Calculated properties

Ca4H6BrCl [C2/m] (-3% uniaxial strain along [010]) was studied in DFT-PBEsol (remark: doubtful), where its average electron effective mass equals 0.57 m0. hexagonal GaInS3 [P61] was studied in DFT-PBEsol, where its cell volume per atom equals 23.2 Å³ per atom. Pt5Cu7 [Cm] (+1.5% biaxial strain in the (001) plane) was studied in DFT-r2SCAN, where its density of states N(E) averaged over approximately E_F ± 0.4 eV equals 0.598 states/eV per atom, its energy relative to the unstrained structure equals 2.461 meV per atom and its mean in-plane stress σ_∥ (positive = tensile) equals 1.967 GPa. Within DFT-PBEsol, Fe3As [Pm-3n] is found to have a formation energy per atom of -0.08 eV/atom.